First-principles data

crystal & symmetry & case & theory & remark & result \\
\hline
Mg$_4$Cu$_2$Zn(0001) slab & R$\bar{3}$m, No. 166 & film thickness 21.1 Å & N12 & - & density of states N(E) averaged over approximately E$_F$ ± 0.2 eV 0.328 states/eV per atom \\
TiWB2 & Amm2 & - & PBEsol & - & density of states N(E) averaged over approximately E$_F$ ± 0.2 eV 0.208 states/eV per atom; mean carrier speed at the Fermi energy 4.801 10⁵ m/s \\
ZrGa$_2$(010) slab & Cmmm, No. 65 & film thickness 19.2 Å & PBEsol & - & density of states N(E) averaged over approximately E$_F$ ± 0.2 eV 0.370 states/eV per atom \\
BaPtGa3 & - & (100) film, about 11 Å thick & HSE06 & - & density of states N(E) averaged over approximately E$_F$ ± 0.2 eV 0.515 states/eV per atom \\
OsTlOCl$_4$ & C2/m, No. 12 & two-dimensional crystal, 1-layer & rVV10 & doubtful & density of states N(E) averaged over approximately E$_F$ ± 0.2 eV 0.581 states/eV per atom \\
Au$_3$Ag$_4$ & - & (001)-oriented film, approximately 12 Å thick, with Hg on the outermost Ag sites & HSE06 & - & density of states N(E) averaged over approximately E$_F$ ± 0.2 eV 0.254 states/eV per atom \\
Ta4Mo3 & C2/m & (100) surface, 15.2 Å film & LDA & - & density of states N(E) averaged over approximately E$_F$ ± 0.2 eV 0.803 states/eV per atom \\
ZrCoSi3 & Cmmm & (100) surface, 7.6 Å film & HSE06 & - & density of states N(E) averaged over approximately E$_F$ ± 0.2 eV 0.446 states/eV per atom \\
Ni$_2$GaGe$_2$ & Pmmn, No. 59 & - & r2SCAN & - & density of states N(E) averaged over approximately E$_F$ ± 0.2 eV 0.314 states/eV per atom \\
RhPd4Ni4 & I4/mmm & - & PBEsol & - & density of states N(E) averaged over approximately E$_F$ ± 0.2 eV 1.413 states/eV per atom; degree of spin polarisation around E$_F$ -65.37 %; Hill shear modulus 85.50 GPa; VRH-averaged elastic modulus E 226.4 GPa; single-crystal elastic constant C11 338.3 GPa; single-crystal elastic constant C12 126.6 GPa \\
(112̄0) Ta₂WMoP₄ surface & P6̄m2 & slab thickness = 4.9 Å & HSE06 & - & density of states N(E) averaged over approximately E$_F$ ± 0.2 eV 0.365 states/eV per atom \\
Ta$_2$Nb$_4$CN$_5$(100) slab & C2/m, No. 12 & film thickness 16.9 Å & r2SCAN+SOC & - & density of states N(E) averaged over approximately E$_F$ ± 0.2 eV 0.318 states/eV per atom \\
Sr5CaZn6 & Cmmm & (010) surface, 8.0 Å film & OFR2 & - & density of states N(E) averaged over approximately E$_F$ ± 0.2 eV 0.962 states/eV per atom \\
Nb$_5$Te$_4$ & I4/m, No. 87 & - & LDA & - & density of states N(E) averaged over approximately E$_F$ ± 0.2 eV 0.629 states/eV per atom \\
MgSc$_2$O(11$\bar{2}$0) slab & R3m, No. 160 & film thickness 8.0 Å & HSE06 & - & density of states N(E) averaged over approximately E$_F$ ± 0.2 eV 0.619 states/eV per atom \\
Zn3Al & P4/mmm & (110) surface, 9.8 Å film & r2SCAN+D3(BJ) & - & density of states N(E) averaged over approximately E$_F$ ± 0.2 eV 0.397 states/eV per atom \\
YFe$_4$Ge$_2$ & - & (100)-oriented film, roughly 7 angstroms thick & AM05 & - & density of states N(E) averaged over approximately E$_F$ ± 0.2 eV 0.988 states/eV per atom; degree of spin polarisation around E$_F$ -17.81 %; maximum local spin moment 1.994 μ_B \\
Zr$_2$AgAl$_2$(100) slab & P4/mbm, No. 127 & film thickness 6.6 Å & vdW-DF3-opt2 & - & density of states N(E) averaged over approximately E$_F$ ± 0.2 eV 1.105 states/eV per atom \\
WTi$_2$VC$_4$ & R3m, No. 160 & - & SOGGA & - & density of states N(E) averaged over approximately E$_F$ ± 0.2 eV 0.424 states/eV per atom \\
VW$_2$GeSi$_5$(100) slab & Fmm2, No. 42 & film thickness 9.0 Å & LDA & - & density of states N(E) averaged over approximately E$_F$ ± 0.2 eV 0.721 states/eV per atom \\
Ta$_3$V(110) slab & Fm$\bar{3}$m, No. 225 & film thickness 6.8 Å & MVS & - & density of states N(E) averaged over approximately E$_F$ ± 0.2 eV 1.312 states/eV per atom \\
La$_5$Zn$_4$Al & P4/mmm, No. 123 & - & PBEsol & - & density of states N(E) averaged over approximately E$_F$ ± 0.2 eV 1.017 states/eV per atom; Hill shear modulus 26.83 GPa; VRH-averaged elastic modulus E 68.72 GPa; single-crystal elastic constant C11 71.79 GPa; single-crystal elastic constant C12 41.27 GPa; single-crystal elastic constant C13 42.76 GPa \\
Mg$_2$YPd$_4$Al(11$\bar{2}$0) slab & R$\bar{3}$m, No. 166 & film thickness 9.0 Å & HISS & - & density of states N(E) averaged over approximately E$_F$ ± 0.2 eV 0.356 states/eV per atom \\
HfPdSi2 & Pmc21 & (010) surface, 20.9 Å film & LDA & - & density of states N(E) averaged over approximately E$_F$ ± 0.2 eV 0.581 states/eV per atom \\
SrRuPF(101) slab & P4/nmm, No. 129 & film thickness 14.5 Å & SG4 & - & density of states N(E) averaged over approximately E$_F$ ± 0.2 eV 0.287 states/eV per atom \\
Cr2Pt6B & - & (111) film, about 14 Å thick (on the ordered crystal's own axes) & HSE06 & - & density of states N(E) averaged over approximately E$_F$ ± 0.2 eV 0.402 states/eV per atom; degree of spin polarisation around E$_F$ -5.06 %; maximum local spin moment 3.712 μ_B \\
Sc2Pd4ZnIn & R-3m & (10-10) surface, 5.2 Å film & r2SCAN & - & density of states N(E) averaged over approximately E$_F$ ± 0.2 eV 0.452 states/eV per atom \\
rock salt indium arsenide & Fm$\bar{3}$m, No. 225 & - & HSE06 & - & density of states N(E) averaged over approximately E$_F$ ± 0.2 eV 0.494 states/eV per atom; mean carrier speed at the Fermi energy 8.722 10⁵ m/s \\
MnP-type tungsten phosphide(010) slab & Pnma, No. 62 & film thickness 8.1 Å & rMS-RPBEl & - & density of states N(E) averaged over approximately E$_F$ ± 0.2 eV 0.612 states/eV per atom \\
La$_3$GaO & C2/m, No. 12 & - & HISS & - & density of states N(E) averaged over approximately E$_F$ ± 0.2 eV 0.608 states/eV per atom \\
TiAgIn & P6$_3$/mmc, No. 194 & - & LDA & - & density of states N(E) averaged over approximately E$_F$ ± 0.2 eV 0.983 states/eV per atom \\
Ti2C & - & (100) film, about 10 Å thick, with Ta for the outermost Ti & rev-vdW-DF2 & - & density of states N(E) averaged over approximately E$_F$ ± 0.2 eV 0.788 states/eV per atom \\